{"compound": "InNaSe2", "space_group": "I-42d, #122", "method": "r²SCAN+rVV10", "lowest optical vibration [cm⁻¹]": 53, "highest vibration at Γ, with the longitudinal shift [cm⁻¹]": 253}
{"compound": "Zr8C2N3", "space_group": "C2/m, #12", "method": "r2SCAN meta-GGA", "spread of the superconducting gap over the Fermi surface in r2SCAN [%]": 29, "coherence length without defects [nm]": 215, "London penetration depth without defects in r2SCAN [nm]": 86, "product of λ and the phonons' mean square energy in r2SCAN [meV²]": 544, "logarithmic mean energy of the phonons that couple in r2SCAN [meV]": 24.7}
{"compound": "W5V3", "space_group": "P4/mmm, #123", "method": "GGA-PBEsol", "phonon-limited resistivity at 300 K along the best direction [μΩ cm]": 4.26, "ratio of the highest to the lowest resistivity by direction": 1.23, "phonon-limited resistivity at 77 K by Ziman's formula [μΩ cm]": 0.49, "rise of the phonon-limited resistivity with temperature at 300 K [% per K]": 0.389, "Drude lifetime of the electrons at 300 K [fs]": 21.6, "plasma energy in PBEsol [eV]": 7.06}
{"compound": "MnFeSi2", "space_group": "P21", "method": "r2SCAN meta-GGA", "mean linear thermal expansion at 300 K in the full quasi-harmonic approximation by r2SCAN [10⁻⁶/K]": 11.6, "share of the positive part of the expansion at 300 K that modes with a negative Grüneisen parameter cancel, by r2SCAN [%]": 0.00}
{"compound": "C54 titanium disilicide", "space_group": "Fddd, #70", "experiment": "density 4 g/cm³ (orthorhombic)", "method": "r2SCAN meta-GGA", "density [g/cm³]": 4.12, "energy above competing phases [meV/atom]": 24, "cohesive energy [eV/atom]": 5.19, "states at Fermi level [per eV per atom]": 0.35}
{"compound": "VScO3", "space_group": "Ibca, #73", "system": "temperature: 300", "method": "r²SCAN+U", "remark": "without scattering by spins", "lattice thermal conductivity in its best direction at 300 K by the Boltzmann equation in r2SCAN+U [W/(m K)]": 16.75, "mean lattice thermal conductivity with one isotope of each element at 300 K by the Boltzmann equation in r2SCAN+U [W/(m K)]": 16.15, "lattice thermal conductivity along a at 300 K by the Boltzmann equation in r2SCAN+U [W/(m K)]": 16.75, "lattice thermal conductivity along b at 300 K by the Boltzmann equation in r2SCAN+U [W/(m K)]": 16.71, "lattice thermal conductivity along c at 300 K by the Boltzmann equation in r2SCAN+U [W/(m K)]": 14.98}
{"compound": "In2ZnGeN4", "space_group": "I-42m, #121", "method": "r2SCAN meta-GGA", "lattice thermal conductivity along a at 300 K by the Boltzmann equation in r2SCAN [W/(m K)]": 38.90, "lattice thermal conductivity along b at 300 K by the Boltzmann equation in r2SCAN [W/(m K)]": 38.90, "lattice thermal conductivity along c at 300 K by the Boltzmann equation in r2SCAN [W/(m K)]": 38.94, "free path beyond which half of the heat is carried at 300 K by the Boltzmann equation in r2SCAN [nm]": 205.9, "mean lattice thermal conductivity with one isotope of each element at 300 K by the Boltzmann equation in r2SCAN [W/(m K)]": 40.25, "share of the heat-carrying phonons' scattering that is by four-phonon collisions at 300 K by the Boltzmann equation in r2SCAN [%]": 4.4}
{"compound": "AlCdCuS3", "space_group": "C2221, #20", "system": "carriers: electrons", "method": "full matrix elements in PBEsol, on HSE06's bands", "electron mobility from full matrix elements [cm²/(V s)]": 390}